Ti2CSn MAX phase, neutral native carbon interstitial, 32-atom supercell, +1.6% in-plane biaxial strain, (0001)-oriented in the ordered crystal's frame by PBEsol → maximum change in position of a host atom 0.650 Å
Au (gold), (111) slab, film 9.5 angstroms in thickness by PBEsol → work function φ 5.28 eV; vs experiment: work function 5.31 eV (fcc, (111) face)